First-principles data

TiSSe [P-6m2], bromine incorporated on the selenium sublattice (Br_{Se}), 1 in every 8 substituted by PBE+D3(BJ) -> cell parameter a 3.372 angstrom, unit-cell parameter c 12.03 angstrom, mean dopant–neighbour distance over the 3 closest atoms 2.631 angstrom, ΔV/V (per-atom volumes) 0.456 %
ordered Fe2As0.5P0.5 [P4mm], germanium incorporated on the arsenic sublattice (Ge_{As}), 1 in every 4 substituted by PBE (remark: not the ground state) -> cell parameter a 3.531 angstrom, unit-cell parameter c 5.812 angstrom, mean dopant–neighbour distance over the 9 closest atoms 2.457 angstrom, ΔV/V (per-atom volumes) -1.040 %
GaCuSeTe [Cc] by PBE -> cell parameter a 8.329 angstrom, lattice parameter b 8.330 angstrom, unit-cell parameter c 7.157 angstrom, density 5.551 g cm⁻³, mean nearest-neighbour distance 2.493 angstrom, lattice parameter β (conventional cell) 125.0 degrees
zinc blende aluminum antimonide by PBEsol -> cell parameter a 6.156 angstrom; vs experiment: a = 6.136 Å (zincblende, 298 K)